Simulation summary

r2SCAN+rVV10 gives ZrO2:(Sr,W) in the polar Pca2₁ phase, on 6.25% and 6.25% of cation sites respectively (stress-free, one quasi-random Zr28Sr2W2O64 cell) a mean Bader charge of Sr of 1.59 e, a mean Bader charge of Zr of 2.69 e, a mean Bader charge of W of 3.13 e and a mean Bader charge of O of -1.32 e.